Computed values

crystal & case & functional & minimum bond distance r$_{min}$(N–N) [angstrom] & N-N bond length (max) [angstrom] & distance from N to the nearest surface Ru atom [angstrom] & longest adsorbate–surface N–Ru bond [angstrom] & vertical distance above the highest heavy atom of the adsorbate-free surface [angstrom] \\
\hline
(2×2)-O/Ru(0001) (0.25 ML, hcp hollow) & N atom (bonded to 2 N, and to 2 Ru of the surface) of intact adsorbed benzotriazole, adsorbed at an areal density of 0.99/nm² & r2SCAN+rVV10 & 1.35 & 1.37 & 2.18 & 2.19 & 0.6 \\